Relaxed structures from a DFT study of these cases:
- interstitial H in Ta4N5 (I4/m)
- a neutral N vacancy in Ta4N5 (I4/m); the lowest of the inequivalent N sites
- H trapped at a vacancy of N in Ta4N5 (I4/m); the lowest of the inequivalent N sites
- a neutral Ta vacancy in Ta4N5 (I4/m)
- H trapped at a vacancy of Ta in Ta4N5 (I4/m)
- H migration by the interstitial mechanism in Ta4N5 (I4/m)

They can include metastable forms, forms that only their symmetry keeps from distorting, and reference structures, such as a clean host or a free molecule. Many lattices were held, and may come from another functional. Learned potentials proposed many of the starting structures, and made any amorphous part.

A supercell (1 H, 75 N and 59 Ta atoms), relaxed in r2SCAN:
135
Lattice="10.3099 -3.4366 6.411 -3.4366 -10.3099 -6.411 3.4366 10.3099 -6.411" pbc="T T T"
Ta 1.961 -0.721 -10.705
N 0.005 -0.009 -10.686
Ta 0.707 1.943 -10.66
N 0.653 -4.749 -8.586
N 3.441 -3.436 -8.555
Ta 1.503 -2.717 -8.599
N 6.233 -2.128 -8.584
N 4.745 0.655 -8.572
Ta 2.697 1.467 -8.601
N -0.627 -2.13 -8.538
Ta 4.161 -1.471 -8.474
N 2.126 -0.64 -8.528
N 3.447 3.388 -8.519
Ta 1.506 4.155 -8.521
Ta -0.731 -8.841 -6.372
Ta 1.919 -7.567 -6.394
N -0.013 -6.876 -6.41
Ta -1.926 -6.147 -6.447
N 2.817 -5.535 -6.411
Ta 0.715 -4.916 -6.406
N -1.316 -4.068 -6.39
N 5.536 -4.046 -6.413
N 1.319 -2.82 -6.446
N 8.186 -2.797 -6.437
Ta 6.17 -1.916 -6.422
N 4.033 -1.4 -6.398
Ta 1.93 -0.726 -6.357
Ta 8.815 -0.739 -6.352
N -0.001 -0.011 -6.384
N 6.909 0.03 -6.406
Ta 4.943 0.628 -6.411
N 2.795 1.274 -6.429
Ta 0.713 1.944 -6.371
N 5.543 2.734 -6.404
N 4.096 5.586 -6.424
N 2.771 8.169 -6.427
Ta 5.438 2.72 -4.402
Ta 8.226 4.188 -4.382
Ta 4.182 5.353 -4.404
Ta 1.519 -9.559 -4.324
N -0.629 -8.972 -4.282
Ta 4.16 -8.327 -4.332
Ta 2.687 -5.404 -4.342
Ta 9.586 -5.382 -4.286
N 7.499 -4.774 -4.272
Ta 5.364 -4.161 -4.323
N 3.427 -3.454 -4.267
Ta 1.499 -2.711 -4.277
Ta 8.367 -2.728 -4.278
N -0.618 -2.117 -4.268
Ta 4.16 -1.488 -4.324
N 2.123 -0.614 -4.264
N 8.979 -0.622 -4.27
Ta 2.713 1.507 -4.259
Ta 9.619 1.552 -4.307
N 3.479 3.422 -4.308
Ta 1.523 4.143 -4.264
N 2.139 6.231 -4.292
N 4.757 7.499 -4.297
N 2.13 -7.483 -4.221
N 4.729 -6.221 -4.233
N 0.645 -4.743 -4.246
N 6.234 -2.15 -4.247
N 4.748 0.656 -4.25
N 7.521 2.127 -4.24
N 6.197 4.702 -4.207
N 8.195 -9.682 -2.154
N 4.07 -8.194 -2.171
N 2.765 -5.571 -2.159
Ta 7.609 -4.911 -2.163
N 5.576 -4.096 -2.151
N 4.079 -1.29 -2.17
Ta 1.954 -0.713 -2.166
Ta 8.812 -0.719 -2.187
N 9.674 1.302 -2.167
Ta 0.717 1.943 -2.196
N 8.179 4.082 -2.176
N 5.573 -10.942 -2.107
Ta 6.152 -8.808 -2.096
Ta 8.869 -7.614 -2.133
N 6.926 -6.872 -2.131
N 1.279 -2.798 -2.11
N 8.187 -2.801 -2.112
Ta 6.153 -1.948 -2.076
N 10.945 -1.321 -2.104
N 6.873 0.006 -2.121
Ta 4.943 0.734 -2.094
N 2.811 1.318 -2.106
Ta 7.596 1.968 -2.063
N 5.566 2.791 -2.147
N 12.37 2.839 -2.142
Ta 6.141 4.923 -2.09
N 10.936 5.576 -2.12
Ta 8.816 6.148 -2.09
Ta 1.981 -7.603 -1.994
Ta 4.973 -6.211 -2.033
Ta 0.623 -4.959 -2.05
H 2.991 -4.865 -1.432
N 7.518 -11.609 -0.011
N 6.251 -8.998 0.008
Ta 4.18 -8.286 -0.011
N 4.795 -6.215 -0.009
Ta 9.6 -5.404 0.037
N 7.53 -4.738 -0.021
Ta 5.269 -4.09 -0.011
N 3.405 -3.508 -0.048
Ta 1.61 -2.742 0.021
N 6.26 -2.129 0.007
Ta 4.132 -1.507 -0.015
N 2.096 -0.632 -0.028
N 9.003 -0.629 -0.027
N 4.755 0.647 -0.009
N 11.615 0.631 0.028
Ta 9.578 1.495 -0.001
N 7.487 2.116 0.008
Ta 12.276 2.707 -0.04
N 10.313 3.427 0.002
Ta 8.387 4.155 -0.014
Ta 10.999 5.376 0.042
Ta 8.38 -2.731 0.056
N 8.165 -9.679 2.131
N 6.834 -6.842 2.123
Ta 7.593 -4.965 2.118
N 5.557 -4.084 2.14
N 8.183 -2.816 2.14
Ta 6.139 -1.941 2.083
N 10.921 -1.321 2.124
Ta 8.802 -0.706 2.136
N 6.874 0.016 2.119
Ta 8.828 -7.594 2.181
N 4.086 -1.271 2.154
N 9.674 1.309 2.163
Ta 9.582 -5.368 4.249
N 10.307 -3.434 4.247
Ta 8.356 -2.711 4.227

A supercell (1 H, 75 N and 59 Ta atoms), relaxed in r2SCAN:
135
Lattice="10.3099 -3.4366 6.411 -3.4366 -10.3099 -6.411 3.4366 10.3099 -6.411" pbc="T T T"
Ta 1.944 -0.726 -10.669
Ta 0.733 1.956 -10.635
N 0.643 -4.749 -8.575
Ta 1.48 -2.716 -8.621
N 6.233 -2.141 -8.571
N 4.753 0.658 -8.569
Ta 2.709 1.497 -8.586
N 3.426 -3.43 -8.533
N -0.642 -2.124 -8.538
Ta 4.162 -1.472 -8.498
N 2.129 -0.631 -8.522
N 3.466 3.422 -8.518
Ta 1.514 4.155 -8.543
N 2.123 6.248 -8.53
Ta -0.727 -8.826 -6.409
Ta 1.884 -7.596 -6.419
N -0.022 -6.841 -6.413
Ta -1.948 -6.145 -6.433
N 2.794 -5.584 -6.41
Ta 0.731 -4.875 -6.398
N -1.325 -4.069 -6.398
N 5.578 -4.073 -6.41
N 1.278 -2.797 -6.429
N 8.186 -2.805 -6.411
Ta 6.158 -1.937 -6.412
N 4.022 -1.41 -6.416
Ta 1.922 -0.736 -6.373
Ta 8.808 -0.744 -6.408
N 6.898 0.01 -6.412
Ta 4.932 0.62 -6.42
N 2.788 1.272 -6.416
Ta 0.707 1.947 -6.413
N 5.531 2.724 -6.41
N 4.101 5.618 -6.411
N 2.802 8.208 -6.416
Ta 4.831 7.614 -6.343
Ta 5.433 2.715 -4.406
Ta 8.236 4.171 -4.353
Ta 4.189 5.336 -4.352
Ta 1.505 -9.615 -4.291
N -0.625 -8.99 -4.296
Ta 4.168 -8.328 -4.345
N 2.142 -7.517 -4.267
Ta 2.707 -5.389 -4.3
Ta 9.625 -5.384 -4.262
N 7.514 -4.755 -4.28
Ta 5.359 -4.168 -4.307
N 3.429 -3.441 -4.286
N 10.313 -3.421 -4.261
N -0.629 -2.125 -4.282
N 6.236 -2.145 -4.252
Ta 4.166 -1.477 -4.333
N 2.119 -0.624 -4.284
N 9.001 -0.636 -4.294
N 4.746 0.654 -4.261
Ta 9.605 1.523 -4.305
N 3.468 3.42 -4.3
Ta 1.509 4.153 -4.256
N 2.146 6.244 -4.297
N 4.814 7.471 -4.282
N 4.75 -6.235 -4.241
N 0.642 -4.754 -4.236
Ta 1.495 -2.725 -4.249
Ta 8.363 -2.727 -4.244
Ta 2.708 1.509 -4.243
N 7.514 2.106 -4.239
N 6.198 4.693 -4.211
N 4.075 -8.202 -2.171
Ta 8.829 -7.601 -2.152
N 2.766 -5.602 -2.19
Ta 7.564 -4.959 -2.158
N 5.539 -4.08 -2.158
N 4.069 -1.295 -2.175
Ta 1.942 -0.722 -2.196
Ta 8.811 -0.735 -2.172
N 9.673 1.299 -2.164
Ta 0.728 1.941 -2.186
N 8.183 4.075 -2.163
N 5.569 -10.947 -2.115
N 8.185 -9.691 -2.138
Ta 6.166 -8.787 -2.103
N 6.85 -6.866 -2.136
Ta 4.82 -6.149 -2.056
Ta 0.747 -4.957 -2.065
N 1.316 -2.804 -2.107
N 8.183 -2.829 -2.122
Ta 6.165 -1.924 -2.117
N 10.935 -1.32 -2.11
N 6.891 0.022 -2.133
Ta 4.937 0.697 -2.122
N 2.816 1.316 -2.114
Ta 7.604 1.982 -2.064
N 5.577 2.792 -2.141
Ta 6.148 4.936 -2.107
N 10.931 5.554 -2.125
Ta 8.794 6.143 -2.105
Ta 1.989 -7.587 -2.005
H 3.362 -3.601 -1.102
N 3.485 -3.299 -0.121
N 7.525 -11.608 0.001
N 6.238 -8.996 0.001
Ta 4.157 -8.308 0
N 4.771 -6.242 0.001
Ta 9.542 -5.387 0.009
N 7.486 -4.759 -0.002
Ta 5.436 -4.284 0.015
N 10.299 -3.441 0.007
Ta 8.356 -2.71 0.001
N 6.209 -2.159 -0.003
Ta 4.262 -1.31 -0.006
N 2.158 -0.676 -0.022
N 8.999 -0.633 -0.001
N 11.623 0.643 0.011
N 4.815 0.685 0.002
Ta 9.587 1.482 0.001
N 7.481 2.111 0.001
Ta 12.263 2.711 -0.014
N 10.304 3.427 0
Ta 8.368 4.156 0.005
Ta 11.053 5.372 -0.002
N 8.177 -9.68 2.131
N 6.834 -6.862 2.139
N 8.177 -2.825 2.121
Ta 6.155 -1.924 2.113
N 10.93 -1.318 2.109
N 6.895 0.019 2.134
Ta 8.814 -7.589 2.176
Ta 7.563 -4.956 2.157
N 5.52 -4.076 2.158
N 4.06 -1.312 2.157
Ta 8.813 -0.736 2.169
N 9.673 1.301 2.166
Ta 9.595 -5.384 4.241
Ta 8.356 -2.724 4.242
N 10.307 -3.436 4.256

A supercell (1 H, 75 N and 59 Ta atoms), relaxed in r2SCAN:
135
Lattice="10.3099 -3.4366 6.411 -3.4366 -10.3099 -6.411 3.4366 10.3099 -6.411" pbc="T T T"
Ta 1.951 -0.716 -10.714
N -0.001 -0.003 -10.692
Ta 0.718 1.942 -10.635
N 0.642 -4.745 -8.573
N 3.428 -3.424 -8.555
N -0.63 -2.117 -8.564
N 6.233 -2.123 -8.566
N 2.132 -0.632 -8.561
N 4.754 0.645 -8.57
Ta 2.724 1.503 -8.586
Ta 1.513 4.148 -8.577
Ta 1.478 -2.725 -8.521
Ta 4.161 -1.475 -8.494
N 3.468 3.433 -8.525
N 2.129 6.238 -8.523
Ta -0.722 -8.816 -6.412
Ta 1.929 -7.6 -6.411
N -0.004 -6.867 -6.411
Ta -1.944 -6.15 -6.411
Ta 4.903 -6.137 -6.411
N 2.786 -5.564 -6.411
Ta 0.724 -4.928 -6.411
N -1.291 -4.072 -6.411
N 5.559 -4.079 -6.411
N 1.339 -2.828 -6.411
N 8.195 -2.81 -6.411
Ta 6.152 -1.967 -6.411
N 4.038 -1.398 -6.412
Ta 1.924 -0.724 -6.412
Ta 8.832 -0.729 -6.411
N 6.882 -0.026 -6.411
Ta 4.923 0.644 -6.411
N 2.795 1.278 -6.411
Ta 0.729 1.946 -6.412
Ta 7.565 1.911 -6.411
N 5.536 2.721 -6.412
N 4.059 5.605 -6.411
N 2.806 8.188 -6.411
Ta 5.412 2.709 -4.392
Ta 4.21 5.364 -4.358
Ta 1.504 -9.573 -4.323
N -0.621 -8.985 -4.293
Ta 4.155 -8.373 -4.318
N 2.146 -7.508 -4.254
N 4.767 -6.256 -4.317
Ta 2.727 -5.376 -4.283
Ta 9.579 -5.381 -4.315
N 7.493 -4.744 -4.255
N 3.428 -3.424 -4.268
Ta 1.479 -2.725 -4.302
Ta 8.363 -2.724 -4.314
N -0.631 -2.117 -4.259
N 6.233 -2.123 -4.256
Ta 4.161 -1.474 -4.329
N 2.132 -0.632 -4.262
N 9.005 -0.638 -4.256
N 4.753 0.645 -4.252
Ta 9.626 1.536 -4.307
N 7.528 2.129 -4.257
N 3.468 3.433 -4.297
N 2.129 6.238 -4.299
N 4.739 7.516 -4.275
N 0.642 -4.745 -4.249
Ta 5.366 -4.154 -4.224
Ta 2.724 1.502 -4.235
Ta 1.514 4.149 -4.246
Ta 8.217 4.22 -4.188
N 6.201 4.713 -4.246
N 5.568 -10.948 -2.155
N 4.092 -8.18 -2.154
Ta 8.807 -7.578 -2.173
Ta 4.78 -6.089 -2.224
N 2.765 -5.596 -2.165
N 8.171 -2.795 -2.159
N 4.075 -1.286 -2.164
N 9.69 1.309 -2.168
Ta 0.718 1.941 -2.186
N 5.582 2.802 -2.158
N 10.929 5.566 -2.157
Ta 8.803 6.155 -2.188
N 8.189 -9.688 -2.127
Ta 6.189 -8.774 -2.104
N 6.819 -6.837 -2.114
Ta 7.607 -4.963 -2.107
Ta 0.774 -4.946 -2.053
N 5.56 -4.073 -2.094
N 1.303 -2.794 -2.137
Ta 6.145 -1.958 -2.099
N 10.94 -1.318 -2.109
Ta 1.951 -0.716 -2.109
Ta 8.815 -0.701 -2.106
N -0.002 -0.003 -2.13
N 6.868 -0.005 -2.115
Ta 4.941 0.737 -2.087
N 2.816 1.326 -2.119
Ta 7.592 1.937 -2.093
N 8.203 4.054 -2.094
Ta 6.164 4.934 -2.129
Ta 1.976 -7.6 -2.019
N 7.511 -11.605 0
N 6.235 -8.979 0
N 4.581 -6.177 0
H 3.589 -5.897 0.001
Ta 9.608 -5.395 0
N 7.522 -4.746 0
Ta 5.264 -4.03 0
N 3.4 -3.483 0
N 10.307 -3.436 0
Ta 1.609 -2.767 -0.001
Ta 8.372 -2.719 0
N 6.288 -2.099 0
Ta 4.159 -1.502 -0.001
N 2.109 -0.642 0
N 8.996 -0.622 0
N 4.756 0.635 0
N 11.616 0.649 0
Ta 9.585 1.497 0
N 7.483 2.121 0
Ta 12.249 2.733 0
N 10.287 3.438 0
Ta 11.009 5.366 0
N 8.19 -9.688 2.126
N 6.819 -6.838 2.113
Ta 7.607 -4.963 2.106
N 5.56 -4.073 2.093
Ta 6.145 -1.957 2.098
N 10.941 -1.317 2.108
Ta 8.815 -0.7 2.106
N 6.867 -0.005 2.115
Ta 8.807 -7.578 2.173
N 8.171 -2.795 2.158
N 4.075 -1.285 2.163
N 9.69 1.309 2.168
Ta 9.579 -5.381 4.314
Ta 8.362 -2.723 4.314
